Simulation summary

Formula; Symmetry; System; Method; Remark; Result
In2ScAlN4 (indium scandium aluminum nitride); Cm, monoclinic; at the lattice parameters of In2GaAlN4; DFT (PBE); -; "nearest-neighbor distance averaged over all atoms 1.992 Å; ⟨d⟩ from the Sc site to its 4 NNs 2.065 Å"
TiZr2NbSi4 (titanium zirconium niobium silicide); Pmmm, orthorhombic; -1.2% (001) biaxial strain; DFT (PBEsol); -; "distance from Si to its farthest first-shell neighbor 3.040 Å; ε⊥ (normal to the (001) plane) 1.177 %"
CuGe2; Fmmm; -; DFT (PBE); doubtful: it includes the strain energy of another functional's geometry; E_form 0.16 eV/atom
MgLaScO4 (magnesium lanthanum scandium oxide); I4mm, tetragonal; -; DFT (PBE); -; electron band mass 0.61 m_0